Computed values

compound; symmetry; system; method; remark; result
baddeleyite-type hafnium(IV) oxide; -; boron on the oxygen site (BO), at the 4e position, surrounded by 3 hafnium and 1 oxygen atoms averaging 2.19 Å away; DD-RSH-CAM; -; "nearest-neighbor B-O distance (charge state +5) 1.41 angstrom; boron displacement from the lattice site in the +5 charge state 2.23 angstrom; nearest-neighbor B-O distance (charge state +3) 1.47 angstrom; boron displacement from the lattice site in the +3 charge state 1.38 angstrom; nearest-neighbor B-O distance (charge state +1) 1.54 angstrom; boron displacement from the lattice site in the +1 charge state 1.37 angstrom"
Ta(CH3NCH2)(N(CH3)2)4 adsorbed on Si-terminated TaSi2(10-12); -; -; optB88-vdW//rev-vdW-DF2; the same calculation in rev-vdW-DF2 missed its lab check; formation energy w.r.t. Ta(s) + CH4(g) + NH3(g) + H2(g) 6.87 eV
non-crystalline In–Ga–Zn oxide with [In]:[Ga]:[Zn] = 2:3:1; -; "In atom (neighbours O at 2.01, 2.08 and 2.10 Å; nearest metal In at 3.16 Å; 1.67 Å from the defect) with the most spin in its sphere at an O vacancy (charge +1; the missing O was bonded to 3 In; nearest metals In at 1.7 Å, In at 2.2 Å, In at 2.3 Å, Ga at 3.1 Å and Zn at 3.4 Å)"; HSE06 on r2SCAN geometries; "not checked against measurements; a learned potential made the glass; this method's Ga and In couplings were 30 to 70% too small in two measured radicals; the isotropic part lacks core polarization; this form is never the stable one in HSE06"; "A_iso(¹¹⁵In) 2971 MHz; ¹¹⁵In HFCC (smallest-magnitude principal component) 2880 MHz; ¹¹⁵In hyperfine interaction along the principal axis of second-strongest coupling 2888 MHz; ¹¹⁵In hyperfine coupling tensor principal component (largest in magnitude) 3144 MHz"
moly disilicide; I4/mmm; glide by [100] on the (011) slip plane, interplanar spacing at the slip plane 1.00 Å, 3% tensile strain normal to the slip plane, work against the constant normal stress included; r2SCAN meta-GGA; not checked against measurements; "unstable stacking fault energy γ_usf with relaxation only normal to the slip plane 1532 mJ/m²; position of the unstable stacking fault as a fraction of the slip vector (normal relaxation only) 0.5; maximum restoring stress, relaxation along the plane normal only 18.23 GPa"
rearranged OH-terminated amorphous Al2O3 after adsorption of 3.6 HF/nm²; -; removal of one surface atom as H2O(g), cell area 1.11 nm²; HSE06//r2SCAN+rVV10; "not checked against measurements; a rebuilt layer, which a real surface needn't reach; an upper bound; one patch of a glass that a learned potential made"; energy of removal at the most favourable site found, using surface ligands where any are needed 0.60 eV
amorphous SiO2 with 4.1 OH per nm²; -; "reaction O-[C3H9Si]* + HfCl4 → O-HfCl3* + [C3H9Si]Cl at a full inhibitor layer of (dimethylamino)trimethylsilane (bound by SiMe3(NMe2) + H* → SiC3H9* + C2H7N; 2.8 per nm²), 1.45 nm² cell, gas at 10 Pa"; transition-state theory on r2SCAN+rVV10; "not checked against measurements; one patch of a glass that a learned potential made; the slab has a lower form; with estimated vibrations"; "log10(net TOF / s⁻¹) at 150 °C, without competing reactions -11.9; log10(net TOF / s⁻¹) at 250 °C, without competing reactions -9.9; log10(net TOF / s⁻¹) at 350 °C, without competing reactions -8.4"
second intermediate in the aqueous cleavage of the Si-N bond of Si(NH2)F2-N(SiH3)2 (a cluster model of silicon nitride) by water; -; "3 further explicit waters, in pure water, associative path; at this point: adduct"; ωB97M-V/SMD//B3LYP-D4; -; "Si-N WBO (bond to leaving group) 0.76; net atomic charge of the silicon centre from intrinsic atomic orbitals 1.90 e; IAO partial charge of the leaving nitrogen atom -1.32 e; WBI of the newly formed Si–O bond 0.72"
one Cu atom on free-standing monolayer h-BN with a single B vacancy; -; where it lands; r2SCAN+rVV10; -; "Bader partial charge of copper 1.04 e; Hirshfeld spin population of Cu, N↑ − N↓ 0.83 Bohr magnetons; M_tot 2 Bohr magnetons; shortest Cu-N distance 1.81 angstrom"
clean NiSi(010) surface (indexed in Pnma with b as the shortest axis); -; Cl atom (bonded to Sn, and to Ni of the surface) of intact adsorbed SnCl4, adsorption density 0.89 nm⁻²; r2SCAN ΔSCF on r2SCAN+rVV10 geometries; "not checked against measurements; the thin slab distorts; the surface is metastable, as it has a lower form; partly dissociated, with a bond stretched by over 18%; at best metastable, as a reacted form is lower"; "ΔBE(Cl 2p3/2) vs. Cl bonded to Sn in SnCl4(g) (adsorbate-free surface work function Φ added) -2.97 eV; Cl 2p3/2 initial-state shift vs. Sn-bound Cl in SnCl4(g), adsorbate-free surface work function added -0.34 eV; final-state contribution to the Cl 2p3/2 core-level shift relative to Cl bonded to Sn in gas-phase SnCl4, with the work function of the adsorbate-free surface added -2.63 eV"
the gas-phase dissociation Mo(O2CH)2⁺ → Mo(O2CH)⁺ + O2CH; -; -; ωB97M-V//ωB97X-D3(BJ); not checked against measurements; ΔE of dissociation at 0 K 4.27 eV
untwisted (0°) bilayer InSe under in-plane interlayer translation from AbbA BccB to AbbA CaaC; -; vertical pressure Pz = 0.5 GPa, site labels in bottom-up order, uppercase anions; r2SCAN+rVV10; this method missed its lab check; Frenkel–Kontorova soliton width for a shear wall 3.15 nm
CH3C(CH)O* on Rh(111); -; -; optB88-vdW//rev-vdW-DF2; the same calculation in rev-vdW-DF2 missed its lab check; E_form (ref. CH4(g), H2O(g), H2(g)) 2.36 eV
zincblende Zn0.67Mg0.33O with 8.33% Sr cation substitution; -; stress-free, Zn28Mg16Sr4O48 SQS supercell, one configuration; r2SCAN+rVV10; not checked against measurements; energy difference from the wurtzite phase, E − E_wurtzite 25.7 meV per formula unit
non-crystalline In–Ga–Zn oxide with [In]:[Ga]:[Zn] = 2:1:1; -; Ga atom (bonded to 4 O at 1.83 to 1.88 Å), pristine, quenched model 6; HSE06 on r2SCAN geometries; "such values missed their lab check; a learned potential made the glass"; ⁷¹Ga quadrupole coupling constant (C_Q) 19.5 MHz
bixbyite diindium trioxide; -; carbon–nitrogen defect pair (CO–NO), charge +3, C1 symmetry, atom: the defect's N, with 1 C and 3 In as neighbours; r2SCAN meta-GGA; -; "on-site force constant along the stiffest axis (all other atoms fixed) 56.8 eV/Å²; on-site IFC (intermediate axis, other atoms fixed) 22.2 eV/Å²; self-force constant along the softest principal axis with the rest of the lattice frozen 7.97 eV/Å²"
a-GaZnO (Ga:Zn = 1:1); -; "Zn atom (neighbours O at 1.91, 1.93, 1.96 and 2.00 Å; nearest metal Ga at 3.10 Å; 7.06 Å from the defect) at an O vacancy holding one H (charge 0; as H on metal; the missing O was bonded to 1 Ga and 3 Zn; nearest metals Zn at 1.7 Å, Zn at 2.0 Å, Ga at 2.2 Å, Zn at 2.3 Å and Ga at 3.3 Å)"; r2SCAN meta-GGA; "not checked against measurements; a learned potential made the glass; the isotropic part lacks core polarization; this form is never the stable one in HSE06"; "a_iso(⁶⁷Zn) 8.4 MHz; ⁶⁷Zn HFC tensor principal value of least magnitude 7.7 MHz; principal ⁶⁷Zn hyperfine coupling constant of intermediate magnitude 8.0 MHz; ⁶⁷Zn hyperfine coupling Azz (largest-magnitude principal value) 9.5 MHz"